Simulation summary

compound; symmetry; system; functional; remark; result
zinc-blende CdTe; F-43m; Pt on Cd's site; r2SCAN+rVV10 with HSE06 band edges; "spin-orbit coupling matters here, and is left out; less sure for a partly filled d or f shell"; "(1+/0) defect level above the top of the valence band 0.32 eV; donor ionization energy (1+/0) 1.26 eV; acceptor ionization energy (0/1−) 1.06 eV; (0/1−) defect level below the bottom of the conduction band 0.52 eV"
cubic Al; Fm-3m, no. 225; (111) cleavage with V replacing Al atoms at the fracture plane, 3.63 V atoms/nm² (1 per 4 primitive surface cells), charge-neutral supercell, cleaved between atomic layers 2.30 Å apart; r2SCAN; -; "largest magnetic moment on any atom after rigid separation by 0.25 Å 1.64 μB; largest magnetic moment on any atom after rigid separation by 0.45 Å 1.71 μB; largest magnetic moment on any atom after rigid separation by 0.51 Å 1.73 μB; largest magnetic moment on any atom after rigid separation by 0.65 Å 1.77 μB; largest magnetic moment on any atom after rigid separation by 0.9 Å 1.82 μB; largest magnetic moment on any atom after rigid separation by 1.4 Å 1.88 μB"
(100) boundary between ferroelectric domains with polarizations 180° apart in tetragonal BaTiO3; -; -0.5% epitaxial strain, polar axis along the film normal; r2SCAN+rVV10; not checked against measurements; "γDW 11.7 mJ/m²; ΔE‡ for a one-step displacement of the whole domain wall, per wall area 36.1 mJ/m²; ΔP across the domain wall 75.1 μC/cm²; expansion perpendicular to the domain wall 0 pm; largest Bloch-like polar displacement in the wall 0.02 Å"
OH-covered SiO2 (101) surface (α-cristobalite model) with 4.9 (Si-O)3Si-OH groups per nm²; -; etch step (*O)3Si(OH) + HF(g) → (*O)3SiF + H2O(g) (HF replacing OH), A = 1.63 nm² per surface cell; transition-state theory on r2SCAN+rVV10; this method missed its lab check on barriers; "log10(rate/s⁻¹) per free site, from the gas at 1 Torr and 250 °C -2.6; log10(rate/s⁻¹) per free site, from the gas at 1 Torr and 600 °C -0.6; log10 of the first-order rate constant in s⁻¹ for reaction of the adsorbed reactant at 25 °C -6.8; log10 of the first-order rate constant in s⁻¹ for reaction of the adsorbed reactant at 250 °C 1.5; log10 of the first-order rate constant in s⁻¹ for reaction of the adsorbed reactant at 600 °C 5.9"
bridged organosilica glass (SiCOH) with 25% CH2 and 75% O bridges (simulated as Si32C16O48H32); -; reaction Si-O + H2 → Si-H + H-O of one molecule with one Si-O bond, single typical site: bond length 1.62 Å, Si under attack with 3 O and 1 C neighbors, departing O with 2 Si neighbors and a bond angle of 138°; rev-vdW-DF2 on r2SCAN+rVV10 geometries; "barely checked against measurements; the glass is a bond-switching model; probably about 0.2 eV too low, to judge by coupled cluster on molecules"; "ΔE‡ (relative to the separated gas molecule and glass) 2.78 eV; E_act with respect to the molecule's most favorable state next to the bond 2.78 eV"
clean ruthenium (0001) surface; -; "reaction [C4H9S]* + Hf(OtBu)4 → OtBu* + [C4H9S]Hf(OtBu)3 (Hf(OtBu)4 = tetrakis(tert-butoxo)hafnium) at a full inhibitor layer of butanethiol (bound by BuSH → C4H9S* + ½ H2; 5.7 per nm²), less one molecule per cell,, at a gas pressure of 10 Pa, in a 1.57 nm² simulation cell"; transition-state theory on r2SCAN+rVV10; "not checked against measurements; a surface atom is drawn up, over an unknown barrier; an inhibitor lifts off the surface, over an unknown barrier; from a constrained structure, not a true saddle; with estimated vibrations"; "log10 of the forward prefactor in s⁻¹ at 250 °C, with the adsorbed state as the initial state 11.8; log10 of the first-order rate constant for reaction of the adsorbed species, in s⁻¹, at 250 °C -48.0"
Al(acac)(CH3) adsorbed on Mo(110); -; acac: acetylacetonate; rev-vdW-DF2; -; "shortest Al-Mo distance (adsorbate Al, surface Mo) 2.82 Å; shortest H-Mo distance (adsorbate H, surface Mo) 2.03 Å; shortest C-Mo distance (adsorbate C, surface Mo) 2.26 Å; shortest O-Mo distance (adsorbate O, surface Mo) 2.14 Å; intramolecular Al–C bond length of the adsorbed species 1.96 Å; d_max(C-C) within the adsorbate 1.51 Å"
interstitial H near the interface of nitrided SiO2 on 4H-SiC(11-20); -; 1.5 Å deep in the amorphous SiO2 measured from interface #2, number of bonds: 1 to N for charge +1 e, 1 to Si for charge -1 e; HISS; "one site in one model; a metastable level in HSE06; the defect moves or rebonds away from this site; the same calculation in HSE06 missed its lab check"; E(0/-1) − EV in terms of the 4H-SiC valence band edge 1.84 eV
an isolated pair of neutral Nb and Sb atoms; -; lowest electronic state found, classical scattering by the repulsive part of the potential, by centre-of-mass energy; scalar-relativistic Hartree-Fock; not checked against measurements; "momentum-transport cross section for collisions at 100 eV 5.61 Å²; momentum-transport cross section for collisions at 300 eV 3.45 Å²; momentum-transport cross section for collisions at 1000 eV 1.89 Å²; momentum-transport cross section for collisions at 3000 eV 1.02 Å²"
a-In2O3; -; reaction In-O + HF → In-F + H-O of one molecule with one In-O bond, one representative bond of length 2.18 Å between the attacked In (bound to 6 O) and the departing O (bound to 4 In, at 102°, 104° and 128° to the bond); PBE0-D3(BJ) on r2SCAN+rVV10 geometries; a learned potential made the glass; calculated band gap Eg at Γ of the pristine host (no molecule present) 2.79 eV
InGaZnO4 quenched into the amorphous state at 3 K ps⁻¹; -; "Zn atom (neighbours O at 1.80, 1.85 and 1.99 Å; nearest metal Zn at 2.85 Å; 2.4 Å from the defect) at an O vacancy (charge +2; the missing O was bonded to 2 In, 1 Ga and 1 Zn; nearest metals In at 2.3 Å, Zn at 2.4 Å, In at 2.4 Å, Ga at 2.7 Å and Zn at 3.2 Å)"; HSE06 ΔSCF on r2SCAN geometries; "not checked against measurements; a learned potential made the glass; without the cell's charged background, about 0.2 eV higher per unit of positive charge"; Zn 2p XPS binding energy shift vs. the mean over Zn atoms in the defect-free film 1.14 eV
the gas-phase ion-pair formation e⁻ + SeOF4 → SeF4⁺ + O⁻ + e⁻; -; -; r2SCAN-D4//ωB97X-D3(BJ); not checked against measurements; thermodynamic threshold energy at 0 K 12.65 eV
cristobalite-like GeSe2; I-42d, no. 122; phosphorus interstitial (P_{i}); DD-RSH-CAM; this charge state isn't settled; "d_min(P–Se), q = -2 2.19 Å; d_min(P–Se), q = -3 2.22 Å"
missing O atom near the interface of amorphous Al2O3 with amorphous In3GaZn2O8; -; 1.7 Å into the amorphous In3GaZn2O8 from interface 2, total charge 0, reaction: the O vacancy + H2 → 2 H on its cations; HSE06 + transition-state theory with a kT/h prefactor; "one path at one site in one model; an end point may not be fully relaxed; not checked against measurements"; "base-10 logarithm of the zero-point-corrected forward rate in s⁻¹ at 125 °C 0.3; base-10 logarithm of the zero-point-corrected forward rate in s⁻¹ at 400 °C 5.7; log10 of the ZPE-corrected reverse rate constant in s⁻¹ at 125 °C -0.2; log10 of the ZPE-corrected reverse rate constant in s⁻¹ at 400 °C 5.4"
m-HfO2; -; nickel dopant on a hafnium site (Ni_{Hf}), charge -1, spin 1/2, about C1 symmetry, nucleus: Ni with 6 O at 1.86 to 2.22 Å, part of the defect and with the most spin; HSE06; "transition-metal guests' couplings missed their lab check; the ground state is unsure; the orbital term is left out, and may be large"; ⁶¹Ni anisotropic hyperfine interaction constant b (A∥ = a + 2b) -65.2 MHz
monoclinic ZrO2; P21/c, no. 14; tin dopant on a zirconium site (Sn_{Zr}), charge +1, spin 1/2, about C1 symmetry, nucleus: O with 3 Zr at 2.05 to 2.22 Å, 2.65 Å from the atom with the most spin; HSE06; -; "¹⁷O principal hyperfine coupling constant (smallest in magnitude) 0.25 MHz; intermediate-magnitude principal value of the ¹⁷O hyperfine tensor -0.31 MHz; oxygen-17 hyperfine interaction tensor eigenvalue farthest from zero -42.3 MHz; core correction A1c to the ¹⁷O Fermi-contact hyperfine coupling 12.0 MHz"
the Σ49 (853)[-111] symmetric tilt grain boundary in diamond-cubic Si; -; -; PBEsol; "not checked against measurements; a lower structure may exist; may depend on the cell's size"; GB energy 0.762 J/m²
isolated Cu⁰–Nb⁰ atom pair; -; head-on approach along the lowest potential curve found, at the stated c.m. energy; scalar-relativistic ωB97M-V; not checked against measurements; "apsis of the collision at 1 eV 1.856 Å; apsis of the collision at 3 eV 1.728 Å; apsis of the collision at 10 eV 1.511 Å; apsis of the collision at 30 eV 1.284 Å; apsis of the collision at 100 eV 1.030 Å; apsis of the collision at 300 eV 0.809 Å"
an isolated pair of neutral Si and Pd atoms; -; lowest electronic state found, spin-unrestricted; scalar-relativistic r2SCAN; -; "total spin squared ⟨S²⟩ at an interatomic distance of 1.8 Å 0.00; total spin squared ⟨S²⟩ at an interatomic distance of 2 Å 0.00"
breaking of the Mo–O bond in the MoO3 model compound MoO2(OH)-OMoO2OH by the HO2⁻ ion (its O–O bond remaining unbroken) under aqueous conditions; -; 3 additional explicit H₂O, etchant at 1 mol L⁻¹, path starting with binding of the new group at the metal center; LC-ωPBE-D3(BJ)/SMD//B3LYP-D4; "this method missed its lab check; the vibrations don't confirm a saddle; the metal has fewer neighbors than in many solids, so may react far more easily than its film; the metal may hold too few waters; ωB97M-V's barriers on metals are below measured ones; forms with a further bridge, which can be much lower, were left out"; "effective activation Gibbs energy at 25 °C (maximum rise above the lowest preceding minimum, reactants included) 53.0 kJ/mol; log10 of the pseudo-first-order Eyring rate constant per bond in s⁻¹ at 25 °C and 1 mol/L etchant 3.5"
substitutional N on the O site in amorphous In-Zn-O (In:Zn = 1:2); -; -; r2SCAN; "a learned potential made the glass; not checked against measurements, and a related check on crystals missed; a single hole may be bound too weakly"; standard deviation over sites of the effective correlation energy U 0.41 eV
non-crystalline In–Ga–Zn oxide with [In]:[Ga]:[Zn] = 3:1:1; -; "Ga atom (with a share of the trapped electrons; neighbours O at 1.87, 1.91 and 1.92 Å; nearest metal In at 2.66 Å; 1.61 Å from the defect) at an O vacancy (charge 0; the missing O was bonded to 3 In and 1 Ga; nearest metals Ga at 1.6 Å, In at 1.8 Å, In at 2.4 Å, In at 2.7 Å and In at 3.4 Å)"; r2SCAN; "such values missed their lab check; a learned potential made the glass"; "nuclear quadrupole coupling constant C_Q of ⁷¹Ga -16.9 MHz; asymmetry ηQ of the quadrupole coupling tensor 0.72"
HCl(ads) on clean Re(0001); -; coverage 0.95 per nm², reacted: split into Cl (on Re) and H (on Re), 1 Cl-H bond opened; rev-vdW-DF2; "the same calculation in r2SCAN+rVV10 missed its lab check; other products may be lower"; reactive adsorption energy E_ads vs. gas-phase adsorbate (more negative = stronger binding) -2.35 eV
O dangling bond (backed by one Si) near the interface of SiO2 on Si(111); -; 4.2 Å deep in amorphous SiO2 measured from interface 1, Fermi level at the VBM of Si, H2 molecules as reservoir; r2SCAN; "one site in one model; the defect moves or rebonds away from this site; not checked against measurements"; E_f from the H-passivated site, q = +1 0.34 eV